DFT results

Q: What does HSE06 hybrid DFT give for rhombohedral CsF<sub>3</sub>Pb?
A: The computed bandgap is 4.80 eV.

Q: What does DFT (PBEsol) give for Ag<sub>2</sub>LiSb (space group I4/mmm, tetragonal)?
A: The computed bandgap is 0.00 eV.

Task: estimate the HSE06 hybrid DFT result for GaLiMg<sub>2</sub>Te<sub>4</sub> (space group I-42m, tetragonal).
Answer: computed bandgap 2.67 eV

Task: estimate the r2SCAN meta-GGA result for Ag4Hf3S8 (space group P213).
Answer: computed bandgap 1.60 eV

Task: estimate the HSE06 hybrid DFT result for CaNbO<sub>6</sub>Ta (space group Pna2<sub>1</sub>, orthorhombic).
Answer: computed bandgap 4.85 eV

Q: What does HSE06 hybrid DFT give for HfO<sub>3</sub>Ra (space group Pm-3m, cubic)?
A: The computed bandgap is 5.22 eV.

Task: estimate the HSE06 hybrid DFT result for Al<sub>10</sub>O<sub>16</sub>Zn (space group R3m, rhombohedral).
Answer: computed bandgap 6.42 eV

Q: What does HSE06 hybrid DFT give for BrCl<sub>5</sub>Rb<sub>2</sub> (space group Pmc2<sub>1</sub>, orthorhombic)?
A: The computed bandgap is 3.71 eV.